Computed values

first TS for hydrolysing the In-As bond of the InCl<sub>2</sub>(H<sub>2</sub>O)-AsH<sub>2</sub> cluster, a model of InAs, in acid with H<sub>3</sub>O⁺ in water, 3 further explicit waters, etchant at 1 mol/L, hydrolysis; at this point: 2 H transfers / B3LYP-D4/C-PCM / In-As distance (bond to the leaving group) 2.588 Å / magnitude of the imaginary frequency 974 cm-1